Calculations on a (100) surface slab of TaGeSb (film thickness ~7 Å, plane indexed on the ordered lattice, Nb replacing the outermost Ta atoms) with PBEsol yield an average DOS within approximately ±0.2 eV of the Fermi level of 0.807 states/eV per atom.

Calculations on Co6BSnPb in F-43m with MACE-MPA-0 (machine-learned potential) yield an atomic volume of 12.5 Å^3/atom.

With r2SCAN, we obtain for a two-dimensional crystal of Cu2CrSe4 in I-42m (3 ML) an E_vac − E_VBM of 5.12 eV.

Calculations on neutral V(C) (next to 1 Hf, 3 Nb and 2 W) in HfNb4WC4 in P-1 (30-site supercell) with MS0 yield an average DOS within approximately ±0.4 eV of the Fermi level of 0.376 states/eV per atom.